Calculated properties

r²SCAN run on N2OSi2 (No. 36), oxygen-on-nitrogen antisite defect (O_N), charge -1, C1 symmetry, atom: the defect's O, with 2 Si as neighbours finished: Si-O-Si angle = 136 degrees
r²SCAN run on beta-N4Si3, interstitial oxygen next to nitrogen-site oxygen (O_i–O_N), charge -1, Cs symmetry, atom: the defect's O with the shorter distance to its nearest Si, with 2 Si as neighbours (remark: the structure may be metastable in r2SCAN) finished: Si-O-Si angle = 128 degrees
r²SCAN run on diamond cubic Si, interstitial oxygen next to interstitial oxygen (O_i–O_i), charge 0, Cs symmetry, atom: one of the defect's two O, with 2 Si as neighbours finished: Si-O-Si angle = 139 degrees